| Compound | Symmetry | System | Functional | Remark | Net moment [μB per atom] |
|---|---|---|---|---|---|
| Ir2FeW | I4/mmm, No. 139 | (100)-oriented surface, 5.7 Å film | DFT-r2SCAN | - | 0.64 |
| CuCoRu2 | P-6m2, No. 187 | (11-20)-oriented surface, 7.8 Å film | DFT-r2SCAN | - | 0.78 |
| BaSrCaRuO6 | F-43m | - | DFT (LDA) | not the ground state | 0.00 |
| Pt2Fe | - | slab model of the (10-10) surface, about 13 Å thick, with Cr for the outermost Fe | DFT-HSE06 | - | 1.41 |
| OsCrTlO6 | P312, No. 149 | (11-20)-oriented surface, 5.1 Å film | PBEsol+SOC | - | 0.11 |
| NiAgRb2F6 | Fm-3m, No. 225 | (110)-oriented surface, 5.9 Å film | DFT-PBEsol | - | 0.10 |
| B20 CrGe | P213 | (001) surface, 9.4 Å film | DFT-PBEsol | doubtful | 0.36 |
| Cu2CoSc3 | Cmmm, No. 65 | - | DFT (LDA) | - | 0.00 |